First-principles data

crystal	space group	system	method	calculated smallest direct gap [eV]	experiment
Al4SbAs3	P-43m	-	PBEsol0	2.016	-
Ge3Si3N8	P-6	-1% isotropic strain within the (0001) plane	PBE	3.157	-
lanthanum yttriate	P3m1	-1% isotropic strain within the (10-10) plane	HSE06@PBE	6.194	-
Al3PAs2	I-4m2	uniaxial strain ε = -2.25% along [100]	HSE06@PBE	2.410	-
LaY5O9	Cm	+1.6% biaxial strain in the (001) plane, other dimensions held	HSE06@PBE	5.721	-
hafnium titanate	P-4m2	-	LAK	3.005	-
WSTe	Pm	+2% (001) biaxial strain, out-of-plane dimension fixed	PBE0@PBE	1.574	-
LiNbO3-type zinc metagermanate	R3c	-1% isotropic strain within the (10-10) plane	PBE	1.435	-
Ga2B2N3As	Pmm2	at 8 GPa	rev-vdW-DF2	1.004	-
SnSiC2	P3m1	+2.4% (0001) biaxial strain, out-of-plane dimension fixed	PBE	1.587	-
InSc2N3	P-3m1	fixed YSc2N3 cell	PW91	2.050	-
orthorhombic WSnO4	-	-2.4% isotropic strain within the (010) plane	HSE06@PBE	1.768	unstrained WSnO4 (β, cubic, P213): band gap 2.6 eV
InGaAlP3	Imm2	+2% isotropic strain within the (001) plane	HSE06@PBE	2.124	-
YInGa2N4	Cm	-	r2SCAN	1.441	-
HfZrGeSiO8	I-4	-	PBEsol	4.499	-
Cd3ZnTe4	Pm	-	GLLB-SC	1.363	-